Computed values

We ran r2SCAN meta-GGA on a Zn atom (neighbours O at 1.94, 1.98 and 2.01 Å; H at 1.62 Å; nearest metal Zn at 2.88 Å; 1.62 Å from the defect) at an O vacancy holding one H (charge -1; as H on metal; the missing O was bonded to 1 In and 3 Zn; nearest metals Zn at 1.6 Å, Zn at 1.8 Å, In at 2.0 Å, Zn at 2.1 Å and Zn at 3.5 Å) in amorphous In-Ga-Zn oxide (In:Ga:Zn = 1:1:4) (remark: not checked against measurements; a learned potential made the glass; it may ionize in a larger cell; metals trap two of the electrons, and in HSE06 such forms are almost never as stable as charge +1; without the cell's charged background, about 0.2 eV higher per unit of positive charge; with the core hole its sign may differ) and found that its initial-state contribution to the Zn 1s binding energy shift from the average over Zn atoms in the defect-free film is 0.42 eV and its change in the atom's initial-state Zn 1s binding energy on introducing the defect is 0.63 eV. When InGaZnO4 (R3m) with Si on 6.25% of the Ga sites (7.7×10²⁰ cm⁻³) (crystal with Ga and Zn in separate layers, periodic array of neutral dopants, at the undoped r2SCAN lattice, no spin-orbit coupling) is calculated with TASK on r2SCAN geometries (remark: not checked against measurements), the ratio of free-electron concentration to dopant concentration is 1. We ran PBEsol + non-self-consistent spin-orbit coupling on rescaled r2SCAN geometries on a freestanding 0.67-nm-thick (110)-oriented thin film of W in Im-3m, #229 (3 atomic layers thick, top surface covered by an ordered fluorine overlayer at 7 atoms nm⁻², T = 300 K, current ∥ [001]) (remark: not checked against measurements) and found that its ballistic conductance per unit width at E − E_F = -0.2 eV is 10.1 G₀/nm, its ballistic conductance per unit width at E − E_F = -0.1 eV is 9.07 G₀/nm, its ballistic conductance per unit width at E − E_F = +0.1 eV is 8.49 G₀/nm and its ballistic conductance per unit width at E − E_F = +0.2 eV is 8.62 G₀/nm. We ran RPBE//rev-vdW-DF2 on the (221) CoSi2 surface in Fm-3m, #225 (outer planes as cut: Co/Si2/Co/Si2 at depths of 0.0/0.4/0.9/1.3 Å) (remark: not checked against measurements) and found that its surface energy per unit area (at mid-range chemical potentials) is 1.81 J/m2. When the dissociation of adsorbed Mo(OH) into adsorbed Mo and adsorbed OH on the Si-terminated Mo3Si(110) surface is calculated with harmonic transition-state theory on optB88-vdW//rev-vdW-DF2 (remark: the same calculation in rev-vdW-DF2 missed its lab check on barriers), the lg(k_fwd/s⁻¹) at 200 °C is 4.2, the lg(k_fwd/s⁻¹) at 300 °C is 5.5, the lg(k_fwd/s⁻¹) at 400 °C is 6.4 and the common logarithm of the rate constant of the back reaction in s⁻¹ per site, at 300 °C and unit coverages is 10.7. We ran LAK on N on O's site in a stack of monoclinic HfO2(001) between Ti3AlC(001) electrodes (interface 1, m-HfO2 side, 8.7 Å from the electrode's surface plane, site bonded to 3 Hf, 7.5×10¹³ /cm²) (remark: one site in one model; far spins add noise; not checked against measurements) and found that its defect formation energy for electrons exchanged with the electrode Fermi level, with respect to N2 and O2 molecules is 3.02 eV. We ran HSE06 hybrid DFT on the K interstitial in GeSi3 in P-4m2, #115 (ordered alloy, elemental reference states for all atomic chemical potentials) (remark: a lower state may be missing; not checked against measurements) and found that its formation energy with the Fermi level at midgap is 3.96 eV, its equilibrium charge state for a mid-gap Fermi level is 1 e and its formation energy E_f of the defect with charge +1 for a Fermi level at the top of the valence band is 3.50 eV. When the gas-phase insertion MoCl4 + SiF2 → Mo(SiClF2)Cl3 is calculated with ωB97M-V//ωB97X-D3(BJ) (remark: this method missed its lab check on transition metals' reaction enthalpies), the ΔH_rxn at 298 K is -145.9 kJ/mol, the free enthalpy of reaction Δ_rG at 100 °C and 1 bar is -86.5 kJ/mol, the free enthalpy of reaction Δ_rG at 200 °C and 1 bar is -69.8 kJ/mol, the free enthalpy of reaction Δ_rG at 300 °C and 1 bar is -53.3 kJ/mol and the free enthalpy of reaction Δ_rG at 400 °C and 1 bar is -36.7 kJ/mol. We ran HSE06-D3(BJ) on r2SCAN+rVV10 geometries on one Ar atom on free-standing pristine monolayer InSe (remark: r2SCAN+rVV10 missed its lab check on the few such cases measured; partly strain, at r2SCAN+rVV10's lattice constant) and found that its E_TS − E_sheet − E_gas for permeation is 4.98 eV, its activation energy for permeation from the physisorbed state is 5.10 eV and its ΔE‡ (in-pore well → highest point of the path through) is 2.63 eV. When a defect pair of an O self-interstitial and Hf incorporated on the Si sublattice in α-quartz SiO2 (charge -1, spin 1/2, about C1 symmetry, nucleus: Si with 5 O at 1.65 to 1.79 Å, 1.79 Å from the atom with the most spin) is calculated with PBEsol on HSE06 geometries (remark: the isotropic part lacks core polarization), the isotropic ²⁹Si hyperfine parameter A_iso is 31.4 MHz and the anisotropic ²⁹Si hyperfine constant b (A∥ = a + 2b) is -1.00 MHz. We ran LAK on r2SCAN geometries on an O atom (bonded to 2 In, 1 Ga and 1 Zn at 1.90 to 2.37 Å) in amorphous In-Ga-Zn-O (In:Ga:Zn = 4:2:3) (defect-free, melt-quenched sample 3) (remark: such values missed their lab check; a learned potential made the glass) and found that its ¹⁷O quadrupole coupling constant (C_Q) is 1.96 MHz. When the reaction Si-CH3 + HF → Si-F + CH4 of one molecule with one Si-CH3 bond in hydrogenated amorphous silicon carbide (SiC:H) with 42% H (modelled as Si40C44H60) (at one 1.86 Å bond picked as typical, with the attacked Si bonded to 4 C, and the leaving C to 3 H and 1 Si at angles of 107°, 113° and 114° to the bond) is calculated with transition-state theory on r2SCAN+rVV10 (remark: not checked against measurements; the glass is a bond-switching model; other bonds change too; no tunnelling or back reaction), the log₁₀(k_0/s⁻¹) at 25 °C, with the zero-point term absorbed into the prefactor k_0 is 12.8, the log₁₀ of the elementary-step rate constant in s⁻¹ once the molecule has reached the bond, at 400 °C is -0.1, the base-10 logarithm of the per-bond reaction rate in s⁻¹ under equilibrium with the gas phase (p = 1 bar, T = 400 °C) is -6.7, the log₁₀(k_0/s⁻¹) at 400 °C, with the zero-point term absorbed into the prefactor k_0 is 12.7, the log₁₀ of the elementary-step rate constant in s⁻¹ once the molecule has reached the bond, at 900 °C is 5.3 and the base-10 logarithm of the per-bond reaction rate in s⁻¹ under equilibrium with the gas phase (p = 1 bar, T = 900 °C) is -1.4. When bis(ethylbenzene)molybdenum adsorbed on a full inhibitor layer of 3-hexyne (bound by hexyne → C6H9* + ½ H2; 3.3 per nm²), less one molecule per cell, on bare Mo(110) slab (A = 1.54 nm² per cell) is calculated with r2SCAN+rVV10, the min. d(H···H) between adsorbate and inhibitor is 2.12 Å, the Δz of the precursor's Mo from the undisturbed layer's top heavy atom, positive above it is 2.6 Å and the net molecular charge in the adsorbed state (Bader partitioning) is 0.17 e. When the cleavage of the Ge–Ge bond in Ge(GeH3)2(OH)-GeH3 (Ge cluster model) by F⁻ in aqueous solution (with 3 extra water molecules treated explicitly, 1 mol L⁻¹ etchant, direct pathway involving no adduct) is calculated with ωB97M-V/SMD//B3LYP-D4 (remark: this method missed its lab check; no saddle was found, so a constrained structure stands in for it), the electronic energy of the first transition state relative to the separated reactants (Ge-F forms and Ge-Ge breaks) is 46.2 kJ/mol. We ran LAK on r2SCAN geometries on an O atom (of a hydroxyl; neighbours Zn at 2.05 Å (which has 5 O), In at 2.24 Å (6 O), Zn at 2.24 Å (4 O); H at 0.972 Å; 0.97 Å from the defect) at interstitial H (charge -1; as a hydroxyl; nearest metals Zn at 2.5 Å, In at 2.6 Å, Zn at 2.6 Å, Zn at 2.9 Å and Zn at 3.0 Å) in amorphous In-Ga-Zn-O (In:Ga:Zn = 1:1:2) (remark: such values missed their lab check; a learned potential made the glass; it may ionize in a larger cell; metals trap two of the electrons, and in HSE06 such forms are almost never as stable as charge +1; includes a lasting rearrangement of the glass) and found that its ¹⁷O quadrupole coupling constant (C_Q) is -6.15 MHz and its quadrupole asymmetry parameter η is 0.16. When W substituting for Al at the Σ5 (310)[001] symmetric tilt grain boundary in L12 Al3Sc (one solute atom per 1.06 nm²) is calculated with RPBE (remark: not checked against measurements), the Δ(2γ_int) per solute atom in the Rice-Wang model, solute in the as-cleaved position (negative = embrittling) is 1.03 eV. We ran ωB97M-V without VV10//ωB97X-D3(BJ) on gaseous Si(vinyl)F (name: fluoro(vinyl)silicon) and found that its magnitude of the dipole moment is 2.12 D. We ran r2SCAN meta-GGA on an O atom (bonded to 1 In, 1 Ga and 1 Zn; 2.74 Å from the defect) (the higher in coupling of 2 such) at an O vacancy (charge +2; the missing O was bonded to 1 In and 2 Ga; nearest metals In at 2.0 Å, Ga at 2.6 Å, Ga at 2.7 Å, Zn at 3.1 Å and Zn at 3.3 Å) in amorphous In-Ga-Zn-O (In:Ga:Zn = 2:1:1) (remark: such values missed their lab check; a learned potential made the glass) and found that its ¹⁷O quadrupole coupling constant (C_Q) is 5.49 MHz and its quadrupole asymmetry parameter η is 0.31. When an adlayer of CHC on Cu(111) (0.9 nm² cell) is calculated with rev-vdW-DF2, the E_form per adsorbate (mean, 1.1 nm⁻², reference states CH4(g), H2(g)) is 3.88 eV, the E_form per adsorbate (mean, 4.4 nm⁻², reference states CH4(g), H2(g)) is 3.93 eV, the E_form per adsorbate (mean, 5.5 nm⁻², reference states CH4(g), H2(g)) is 3.97 eV, the E_form per adsorbate (mean, 6.7 nm⁻², reference states CH4(g), H2(g)) is 4.03 eV, the E_form per adsorbate (mean, 7.8 nm⁻², reference states CH4(g), H2(g)) is 4.07 eV and the E_form per adsorbate (mean, 8.9 nm⁻², reference states CH4(g), H2(g)) is 4.20 eV. We ran rev-vdW-DF2 on tin incorporated at one aluminum lattice site in the surface plane of Al-terminated gamma-phase TiAl(110) (hkl relative to the axes of the 4-atom unit cell) (remark: this method missed its lab check on pure metals) and found that its ΔE_sub for host + α-Sn(s) → Sn-substituted host + Al(s) is -0.47 eV and its segregation energy E_seg with respect to the same type of site at a depth of 5.5 Å (negative if this site is favoured) is -0.72 eV. We ran r2SCAN+rVV10 on the reaction O-H* + Hf(OtBu)4 → O-Hf(OtBu)3* + tBuOH (Hf(OtBu)4 = tetrakis(tert-butoxo)hafnium) at a full inhibitor layer of acetylacetone (enol) (bound by Hacac + OH* → C5H7O2* + H2O; 3.3 per nm²), less one molecule per cell, on amorphous HfO2 with 6.7 OH/nm² (A = 1.19 nm² per cell) (remark: a surface atom is drawn up, over an unknown barrier; an unconfirmed saddle; one patch of a glass that a learned potential made) and found that its net Bader charge of the reacting H atom at the TS is 0.61 e and its net Bader charge of the reacting Hf atom at the TS is 2.69 e. We ran r2SCAN+rVV10 on single Ru atom on free-standing graphene with a C monovacancy whose 3 edge atoms are substituted by N (at the transition state for crossing the sheet) and found that its structural deformation energy of the sheet is 2.92 eV. We ran optB88-vdW//rev-vdW-DF2 on the reaction CH3CHC* → CH2CHC* + H* on N-terminated ε-TaN(10-11) (remark: not checked against measurements) and found that its energy change of the surface reaction, each species adsorbed on its own is -0.70 eV. We ran r2SCAN meta-GGA on a defect pair of F incorporated on the C sublattice and C on the Si site in 4H-SiC in P6_3mc, #186 (lowest-energy configuration for each charge state) (remark: not checked against measurements) and found that its lowest of the three principal elastic dipole components, charge +1, Fermi level pinned to the VBM (positive = lattice dilation) is -14.1 eV, its intermediate principal value of the force dipole tensor (elastic dipole, positive for dilation of the crystal) in the +1 charge state, E_F at the valence band top is -3.2 eV and its largest principal value of the elastic dipole tensor in charge state +1 with the Fermi level at the VBM (positive for lattice expansion) is 6.8 eV. We ran PBE0-D3(BJ) on gaseous CoCp(CO)2 and found that its magnitude of the dipole moment is 2.56 D, its energy of the highest-lying occupied molecular orbital is -6.10 eV, its computed HOMO-LUMO separation is 5.17 eV, its ZPVE is 269.0 kJ/mol, its S° at T = 298 K is 398 J/(mol K) and its harmonic wavenumber of the strongest infrared band is 2087 cm⁻¹. When the etch step (*Si)(*SiH)2SiCl + H2O(g) → (*Si)(*SiH)SiCl(OH) + *SiH2 (H2O breaking the Si-Si chain bond) on (110) surface of silicon with every outermost atom terminated by a single hydrogen atom (simulation cell of 1.25 nm²) is calculated with transition-state theory on RPBE//r2SCAN+rVV10 (remark: r2SCAN+rVV10 missed its lab check on barriers), the log base 10 of the number of barrier crossings per second per open site from the gas at 25 °C and 1 Torr is -41.6, the log base 10 of the number of barrier crossings per second per open site from the gas at 250 °C and 1 Torr is -22.7 and the log base 10 of the number of barrier crossings per second per open site from the gas at 600 °C and 1 Torr is -12.4. We ran r2SCAN meta-GGA on cleavage through a sheet of interstitial H in the (111) plane of C in Fd-3m (18.24 H per nm² or 1 per primitive cell of the plane, neutral cell, cut between atomic planes 1.54 Å apart, with H on the relaxed surface after cleaving) and found that its net Bader charge of hydrogen is -0.03 e, its shortest hydrogen-carbon distance is 1.103 Å, its H height above the topmost host atom is 1.10 Å and its local magnetic moment on H is 0.00 μ_B. When interstitial H (charge +1; 7.8 Å into the Si from the Si/SiO2 interface at the channel's lower face; nearest its centre are H at 0.0 Å, Si at 1.6 Å and Si at 1.6 Å) in a stack of HfO2/SiO2 on a (001)-oriented silicon substrate is calculated with PBEsol on HSE06 geometries (remark: atoms' shifts narrowly missed their lab check; one small model of the interface), the defect-induced Si 2p BE shift without final-state effects (mean of 2 atoms 1.6 Å from the defect center) is 0.85 eV, the defect-induced Si 2p BE shift without final-state effects (mean of 3 atoms 3.0 Å from the defect center) is 0.31 eV, the defect-induced Si 2p BE shift without final-state effects (mean of 2 atoms 3.1 Å from the defect center) is 0.32 eV, the defect-induced initial-state Si 2p core-level shift for one atom 3.2 Å from the defect center is 0.32 eV, the defect-induced initial-state Si 2p core-level shift for one atom 3.8 Å from the defect center is 0.27 eV and the defect-induced Si 2p BE shift without final-state effects (mean of 3 atoms 3.9 Å from the defect center) is 0.25 eV. We ran r2SCAN on HSE06 geometries on Al incorporated on the In sublattice in bixbyite In2O3 in Ia-3, #206 (charge +1, spin 1/2, on the In site with 6 O at a mean 2.19 Å, about C2 symmetry, nucleus: In with 6 O at 2.17 to 2.25 Å, 4.84 Å from the atom with the most spin, mean of 2 alike) (remark: the isotropic part lacks core polarization) and found that its Fermi contact hyperfine parameter a of ¹¹⁵In is -8.76 MHz and its ¹¹⁵In dipolar hyperfine coupling T (A∥ = A_iso + 2T) is 0.33 MHz. We ran HSE06 hybrid DFT on a vacancy of Sn beside a vacancy of S in free-standing monolayer 1T-SnS2 (remark: such sites, shapes and spins missed their lab check) and found that its spin magnetic moment per supercell, charge state +2 is 0.0 μ_B, its spin magnetic moment per supercell, charge state +1 is 1 μ_B, its spin magnetic moment per supercell, charge state 0 is 0.0 μ_B, its spin magnetic moment per supercell, charge state -1 is 1 μ_B and its spin magnetic moment per supercell, charge state -2 is 0.0 μ_B. We ran rev-vdW-DF2 on CN(ads) → C(ads) + N(ads) over Al-terminated RuAl (100) (remark: this method missed its lab check) and found that its intrinsic activation energy of the surface step, from the adsorbed reactant is 1.99 eV. When Mn incorporated on the Ga sublattice in InGaZnO4 in P2/m, #10 (Ga and Zn ordered in rows, charge +2, spin 1, about Cs symmetry, nucleus: In with 6 O at 2.13 to 2.28 Å, 3.61 Å from the atom with the most spin, mean of 2 alike) is calculated with PBEsol on HSE06 geometries (remark: the sign means little, as η is near 1), the quadrupolar coupling constant C_Q of ¹¹⁵In is 154 MHz.